Calculated properties

| compound | system | theory | remark | formation energy of the charge -1 defect at its most stable site as an OH group with two electrons trapped alongside [eV] |
|---|---|---|---|---|
| interstitial H in loosely packed, low-density amorphous InGaZnO4 (4.75 g/cm³) | 168-atom cell, configuration 7, Fermi energy at the conduction band edge, ½H2 reference | HISS | a learned potential made the glass; not checked against measurements; includes a lasting rearrangement of the glass | -0.92 |